| Compound | System | Theory | Remark | Result |
|---|---|---|---|---|
| initially clean Ge(100)-p(2×2) (asymmetric dimers) with 1.6 HCl/nm² added | recoil ejection of Cl from the surface, outermost Cl atom with 1 Cl-Ge bond to the surface, recoil along the outward surface normal, 1.28 nm² cell, 0 K | r2SCAN molecular dynamics | not checked against measurements | estimated residual outward kinetic energy of Cl after escape, for a recoil energy of 4.036 eV 0.11 eV; estimated residual outward kinetic energy of Cl after escape, for a recoil energy of 5.393 eV 1.58 eV |
| pristine Mo(100) after an uptake of 5.1 Cl atoms nm⁻² | recoil ejection of Cl from the surface, 0.79 nm² slab at 0 K, outermost Cl launched along the outward normal, 2 bonds to substrate Mo | r2SCAN molecular dynamics | not checked against measurements | estimated residual outward kinetic energy of Cl after escape, for a recoil energy of 4.962 eV 0.20 eV; estimated residual outward kinetic energy of Cl after escape, for a recoil energy of 6.799 eV 2.05 eV |